r2SCAN meta-GGA predicts that hexagonal Co2Ge (space group P63/mmc) has a magnetic moment of 0.00 μB/atom.
r2SCAN meta-GGA predicts that hexagonal Y8PtIn3 (space group P6_3mc) has a magnetic moment of 0.00 μB/atom.
r2SCAN meta-GGA gives orthorhombic Y3Co3Zn (space group Cmcm) a magnetic moment of 0.00 μB/atom.
r2SCAN meta-GGA gives monoclinic Ba8Au2In (space group C2/m) a magnetic moment of 0.00 μB/atom.
r2SCAN meta-GGA predicts that V2MnFe (space group P4/mmm) has a magnetic moment of 0.24 μB/atom.
r2SCAN meta-GGA gives Rb2BaNpO5 (space group Immm) a magnetic moment of 0.00 μB/atom.
r2SCAN meta-GGA predicts that tetragonal Sc2MnGa8 (space group P4/mmm) has a magnetic moment of 0.00 μB/atom.
r2SCAN meta-GGA gives trigonal Np2O2S (space group P-3m1) a magnetic moment of 0.00 μB/atom.
r2SCAN meta-GGA gives triclinic Rb2Np3O8(TeO3)2 (space group P-1) a magnetic moment of 0.00 μB/atom.
r2SCAN+rVV10 gives monoclinic Rb2NaPuBr6 (space group P2_1/c) a magnetic moment of 0.50 μB/atom.
r2SCAN meta-GGA predicts that hexagonal TiV4S8 (space group P6_3/mmc) has a magnetic moment of 0.02 μB/atom.
r2SCAN+U gives rhombohedral Ca7NiIr2O12 (space group R32) a magnetic moment of 0.00 μB/atom.
r2SCAN meta-GGA gives tetragonal Sc5Co2Zn (space group I4/mcm) a magnetic moment of 0.00 μB/atom.
r2SCAN+U predicts that monoclinic YMnCrO5 (space group P2_1/c) has a magnetic moment of 0.75 μB/atom.
r2SCAN meta-GGA gives tetragonal SrLa(AsO4)2 (space group I-4) a magnetic moment of 0.08 μB/atom.
r2SCAN+U gives monoclinic Fr2WF7 (space group C2/c) a magnetic moment of 0.10 μB/atom.
r2SCAN+rVV10 gives Cs2CeScSe4 (space group P-3m1) a magnetic moment of 0.12 μB/atom.
r2SCAN+U+rVV10 predicts that KCoScCl6 (space group C2) has a magnetic moment of 0.33 μB/atom.
r2SCAN+rVV10 predicts that tetragonal Cs4PuO5 (space group I4) has a magnetic moment of 0.00 μB/atom.
r2SCAN meta-GGA predicts that hexagonal YHfCu2Ga2 (space group P-6m2) has a magnetic moment of 0.12 μB/atom.
r2SCAN meta-GGA predicts that tetragonal Co5CuGa4 (space group P4/mmm) has a magnetic moment of 0.00 μB/atom.
r2SCAN meta-GGA gives hexagonal Mn2SbAs (space group P-6m2) a magnetic moment of 1.87 μB/atom.
r2SCAN+U gives triclinic SrLa2Co3O9 (space group P-1) a magnetic moment of 0.33 μB/atom.
r2SCAN meta-GGA predicts that rhombohedral Ac6SbO12 (space group R-3) has a magnetic moment of 0.05 μB/atom.
r2SCAN meta-GGA gives orthorhombic IrPd5 (space group Cmmm) a magnetic moment of 0.23 μB/atom.
r2SCAN meta-GGA gives orthorhombic CaMn5P3 (space group Cmcm) a magnetic moment of 0.34 μB/atom.
r2SCAN+rVV10 predicts that monoclinic KAgBiCl6 (space group C2) has a magnetic moment of 0.00 μB/atom.
r2SCAN+rVV10 predicts that Th2NBr3 (space group C2/m) has a magnetic moment of 0.00 μB/atom.
r2SCAN+U predicts that monoclinic NaLiFe2Si4O12 (space group C2) has a magnetic moment of 0.00 μB/atom.
r2SCAN meta-GGA predicts that LiBaMnS3 (space group P21/m) has a magnetic moment of 0.00 μB/atom.
r2SCAN meta-GGA gives monoclinic CaCuO2 (space group P2_1/m) a magnetic moment of 0.00 μB/atom.
r2SCAN meta-GGA gives Ti2Fe3Sn2 (space group R3m) a magnetic moment of 0.00 μB/atom.